DFT results

## three-coordinated Ge defect (2 × Ge, 1 × O neighbors) near the interface of Ge(001) with Al₂O₃, 0.9 Å into the Ge from interface 1, the upper (001) face of Ge against Al2O3, total charge 0, reaction: Ge-H → bare Ge + H in a nearby bond
HISS + transition-state theory with a kT/h prefactor results
remark: one path at one site in one model; the bonds that change differ from those named; not checked against measurements
log10 of the zero-point-corrected forward rate per second (at 125 °C): -15.6
log10 of the zero-point-corrected forward rate per second (at 400 °C): -3.7
log10 of the zero-point-corrected reverse rate per second (at 125 °C): -8.2
log10 of the zero-point-corrected reverse rate per second (at 400 °C): 0.7

## an O vacancy near the interface of amorphous SiO2 on β-Ga2O3(-201), 2.9 Å into the β-Ga2O3 from interface 1, total charge +1, reaction: H in the O vacancy → the vacancy + H on a nearby anion
HISS + transition-state theory with a kT/h prefactor results
remark: one path at one site in one model; not checked against measurements
log10 of the zero-point-corrected forward rate per second (at 125 °C): -15.5
log10 of the zero-point-corrected forward rate per second (at 400 °C): -3.7
log10 of the zero-point-corrected reverse rate per second (at 125 °C): -4.9
log10 of the zero-point-corrected reverse rate per second (at 400 °C): 2.6

## near-interface Si dangling bond backed by three C, SiO₂ on the polar faces of 4H-SiC, model 3, 0.6 Å into the 4H-SiC from interface 1, the Si face, (0001), of 4H-SiC against SiO2, total charge 0, reaction: Si• + HF → Si-F + H
HSE06 + transition-state theory with a kT/h prefactor results
remark: one path at one site in one model; the released atom ends up bonded, not free; not checked against measurements
log10 of the zero-point-corrected forward rate per second (at 125 °C): 0.1
log10 of the zero-point-corrected forward rate per second (at 400 °C): 5.6
log10 of the zero-point-corrected reverse rate per second (at 125 °C): -33.2
log10 of the zero-point-corrected reverse rate per second (at 400 °C): -14.1

## O vacancy near the SiO₂/Si₀.₇₅Ge₀.₂₅(001) interface, with Si₀.₇₅Ge₀.₂₅ strained to Si, 5.7 Å into the amorphous SiO2 from interface 1, total charge +1, reaction: Si-H-Si → Si-Si + H on a nearby anion
r²SCAN + transition-state theory with a kT/h prefactor results
remark: one path at one site in one model; not checked against measurements
log10 of the zero-point-corrected forward rate per second (at 125 °C): -17.5
log10 of the zero-point-corrected forward rate per second (at 400 °C): -4.8

## regular As-As bond near the Al₂O₃/As-terminated In₀.₅Ga₀.₅As(001) interface, 1.2 Å into the In0.5Ga0.5As from interface 2, the lower As-terminated (001) face of In0.5Ga0.5As against Al2O3, total charge 0, reaction: among the atoms of As-As + HF, a step that breaks As-H, As-As and Al-F and forms As-As, As-H, Al-O, Al-F, O-Al and Al-F
r²SCAN + transition-state theory with a kT/h prefactor results
remark: one path at one site in one model; a more direct path may be much lower; not checked against measurements
log10 of the zero-point-corrected forward rate per second (at 125 °C): -3.2
log10 of the zero-point-corrected forward rate per second (at 400 °C): 3.6
log10 of the zero-point-corrected reverse rate per second (at 125 °C): -15.1
log10 of the zero-point-corrected reverse rate per second (at 400 °C): -3.4

## regular Si–N bond, near-interface, Si₃N₄ on Al₀.₂₅Ga₀.₇₅N polar faces, 1.1 Å into the amorphous Si3N4 from interface 2, the N face, (000-1), of Al0.25Ga0.75N against Si3N4, total charge 0, reaction: Si-N + HF → Si-F + H-N
RPBE + transition-state theory with a kT/h prefactor results
remark: one path at one site in one model; the bonds that change differ from those named; may include a change elsewhere in the stack; not checked against measurements
log10 of the zero-point-corrected forward rate per second (at 125 °C): -28.8
log10 of the zero-point-corrected forward rate per second (at 400 °C): -11.5
log10 of the zero-point-corrected reverse rate per second (at 125 °C): -23.7
log10 of the zero-point-corrected reverse rate per second (at 400 °C): -8.5

## three-coordinated Si defect (2 × Si, 1 × O neighbors) near the interface of Si(001) with Al₂O₃, 0.6 Å into the Si from interface 1, the upper (001) face of Si against Al2O3, total charge 0, reaction: Si-H → bare Si + H on a nearby anion
RPBE + transition-state theory with a kT/h prefactor results
remark: one path at one site in one model; the same calculation in HSE06 missed its lab check
log10 of the zero-point-corrected forward rate per second (at 125 °C): -8.6
log10 of the zero-point-corrected forward rate per second (at 400 °C): 0.4

## O vacancy near the interface of SiO₂ deposited on the polar faces of GaN, 1.1 Å into the amorphous SiO2 from interface 2, the N face, (000-1), of GaN against SiO2, total charge 0, reaction: Si-Si + H2 → Si-H + H-Si
r²SCAN+rVV10 + transition-state theory with a kT/h prefactor results
remark: one path at one site in one model; not checked against measurements
log10 of the zero-point-corrected forward rate per second (at 125 °C): -18.7
log10 of the zero-point-corrected forward rate per second (at 400 °C): -5.6
log10 of the zero-point-corrected reverse rate per second (at 125 °C): -8.0
log10 of the zero-point-corrected reverse rate per second (at 400 °C): 0.8

## regular bond between Si and O near the interface of monoclinic HfO₂(001) on non-crystalline SiO₂, 0.6 Å into the amorphous SiO2 from interface 1, total charge 0, reaction: Si-O + a free H atom → Si• + H-O
HSE06 + transition-state theory with a kT/h prefactor results
remark: one path at one site in one model; the bonds that change differ from those named; the path may cross electronic states; not checked against measurements
log10 of the zero-point-corrected forward rate per second (at 125 °C): 4.9
log10 of the zero-point-corrected forward rate per second (at 400 °C): 8.4
log10 of the zero-point-corrected reverse rate per second (at 125 °C): 9.1
log10 of the zero-point-corrected reverse rate per second (at 400 °C): 10.9

## threefold As with two Ga and one As neighbour, carrying a dangling bond, near the interface of Al2O3 on As-terminated GaAs(001), 1.2 Å into the GaAs from interface 1, the upper As-terminated (001) face of GaAs against Al2O3, total charge 0, reaction: As• + H2O → As-OH + H
RPBE + transition-state theory with a kT/h prefactor results
remark: one path at one site in one model; the released atom ends up bonded, not free; not checked against measurements
log10 of the zero-point-corrected forward rate per second (at 125 °C): 5.0
log10 of the zero-point-corrected forward rate per second (at 400 °C): 8.5
log10 of the zero-point-corrected reverse rate per second (at 125 °C): 2.1
log10 of the zero-point-corrected reverse rate per second (at 400 °C): 6.7

## a Ge dangling bond (backed by three Ge) near the interface of GeO2 on Ge(001), 0.9 Å into the Ge from interface 1, total charge 0, reaction: among the atoms of Ge• + NH3, a step that breaks Ge-Ge and N-H and forms Ge-H and Ge-N
r²SCAN + transition-state theory with a kT/h prefactor results
remark: one path at one site in one model; a more direct path may be much lower; may include a change elsewhere in the stack; more than one step, with one saddle converged; not checked against measurements
log10 of the zero-point-corrected forward rate per second (at 125 °C): -14.2
log10 of the zero-point-corrected forward rate per second (at 400 °C): -2.9

## three-coordinated Si defect (2 × Si, 1 × O neighbors) near the interface of Si(001) with HfSiO₄, 0.7 Å into the Si from interface 1, the upper (001) face of Si against HfSiO4, total charge 0, reaction: Si-H + HCl → Si-Cl + H2
RPBE + transition-state theory with a kT/h prefactor results
remark: one path at one site in one model; not checked against measurements
log10 of the zero-point-corrected forward rate per second (at 125 °C): 6.1
log10 of the zero-point-corrected forward rate per second (at 400 °C): 9.1

## an O vacancy near the interface of HfO2 on GaN(0001), 1.5 Å into the amorphous HfO2 from interface 2, the N face, (000-1), of GaN against HfO2, total charge +1, reaction: H in the O vacancy → the vacancy + H on a nearby anion
r²SCAN + transition-state theory with a kT/h prefactor results
remark: one path at one site in one model; not checked against measurements
log10 of the zero-point-corrected forward rate per second (at 125 °C): -11.0
log10 of the zero-point-corrected forward rate per second (at 400 °C): -1.0
log10 of the zero-point-corrected reverse rate per second (at 125 °C): 10.5
log10 of the zero-point-corrected reverse rate per second (at 400 °C): 11.7

## near-interface Si dangling bond backed by three O, SiO₂ on Si(110), 4.3 Å into the amorphous SiO2 from interface 2, total charge 0, reaction: Si-H + H2O → Si-OH + H2
RPBE + transition-state theory with a kT/h prefactor results
remark: one path at one site in one model; may include a change elsewhere in the stack; the reactants have a lower arrangement; not checked against measurements
log10 of the zero-point-corrected forward rate per second (at 125 °C): 5.1
log10 of the zero-point-corrected forward rate per second (at 400 °C): 8.5

## oxygen vacancy (V_O) close to the interface between amorphous Hf₀.₅Zr₀.₅O₂ and amorphous SiO₂, 1.2 Å into the amorphous Hf0.5Zr0.5O2 from interface 1, total charge +2, reaction: H in the O vacancy + H on a nearby anion → the vacancy + H2
HISS + transition-state theory with a kT/h prefactor results
remark: one path at one site in one model; may include a change elsewhere in the stack; not checked against measurements
log10 of the zero-point-corrected forward rate per second (at 125 °C): -3.1
log10 of the zero-point-corrected forward rate per second (at 400 °C): 3.7
log10 of the zero-point-corrected reverse rate per second (at 125 °C): -1.8
log10 of the zero-point-corrected reverse rate per second (at 400 °C): 4.4

## Si dangling bond with one Ge and two O back-bonds close to the interface between a SiO₂ overlayer and Ge(001), 1.1 Å into the amorphous SiO2 from interface 2, total charge 0, reaction: Si• + HCl → Si-Cl + H
r²SCAN + transition-state theory with a kT/h prefactor results
remark: one path at one site in one model; not checked against measurements
log10 of the zero-point-corrected forward rate per second (at 125 °C): 9.0
log10 of the zero-point-corrected forward rate per second (at 400 °C): 10.8

## an O vacancy near the interface of HfO2/SiO2 on Si0.75Ge0.25(001) strained to Si, 1.2 Å into the amorphous SiO2 from interface 1, the upper (001) face of Si0.75Ge0.25 against SiO2, total charge 0, reaction: Si-Si + HF → Si-F + H-Si
r²SCAN+rVV10 + transition-state theory with a kT/h prefactor results
remark: one path at one site in one model; may include a change elsewhere in the stack; not checked against measurements
log10 of the zero-point-corrected forward rate per second (at 125 °C): 2.7
log10 of the zero-point-corrected forward rate per second (at 400 °C): 7.1
log10 of the zero-point-corrected reverse rate per second (at 125 °C): -27.0
log10 of the zero-point-corrected reverse rate per second (at 400 °C): -10.5